Calculated properties

| Crystal | Space group | Case | Method | Remark | log10 of the vacancy concentration per host atom required to trap 50% of the F at 100 °C | log10 of the vacancy concentration per host atom required to trap 50% of the F at 400 °C | log10 of the vacancy concentration per host atom required to trap 50% of the F at 800 °C |
|---|---|---|---|---|---|---|---|
| TaN | P-6m2, no. 187 | F trapped at a vacancy of N | r²SCAN | not checked against measurements | -45.8 | -25.8 | -16.6 |
| Co | Fm-3m, no. 225 | F trapped at a vacancy, spin-polarized, FM order | PBEsol on rescaled RPBE geometries | not checked against measurements | -37.7 | -21.6 | -14.1 |
| Ru2Al3 | I4/mmm | F trapped at a vacancy of Ru | RPBE on rescaled r2SCAN geometries | not checked against measurements | -40.1 | -22.2 | -14.0 |
| Mo3Si | Pm-3n, no. 223 | F trapped at a vacancy of Si | RPBE on rescaled r2SCAN geometries | not checked against measurements | -42.4 | -23.9 | -15.3 |
| WN | Pm-3m, no. 221 | F trapped at a vacancy of N | r2SCAN+rVV10 on rescaled r2SCAN geometries | not checked against measurements; the lowest interstitial has a host atom off its site, which may take a high barrier to reach; in the undisturbed crystal it would dissolve less, bind to vacancies much more strongly and perhaps move faster | -44.5 | -24.5 | -15.3 |
| Mo3Al | Pm-3n, no. 223 | F trapped at a vacancy of Mo | RPBE on rescaled r2SCAN geometries | not checked against measurements | -42.8 | -24.1 | -15.4 |
| TiSi | Pnma, no. 62 | F trapped at a vacancy of Si | r2SCAN+rVV10 on rescaled r2SCAN geometries | not checked against measurements | -49.5 | -27.8 | -17.7 |
| NiSi | Pnma | F trapped at a vacancy of Ni | r²SCAN | not checked against measurements | -25.5 | -14.2 | -9.0 |
| Ta | Im-3m | F trapped at a vacancy | r2SCAN+rVV10 on rescaled r2SCAN geometries | not checked against measurements | -26.2 | -14.7 | -9.4 |
| AuAl2 | Fm-3m, no. 225 | F trapped at a vacancy of Al | RPBE on rescaled r2SCAN geometries | not checked against measurements; it has a very soft mode at the vacancy, so its vibrations are rough | -10.9 | -6.1 | -3.9 |
| Al | Fm-3m, no. 225 | F trapped at a vacancy | r2SCAN+rVV10 on rescaled r2SCAN geometries | not checked against measurements | -15.1 | -8.5 | -5.5 |
| Ti2N | P42/mnm, no. 136 | F trapped at a vacancy of Ti | RPBE on rescaled r2SCAN geometries | not checked against measurements | -18.4 | -10.4 | -6.7 |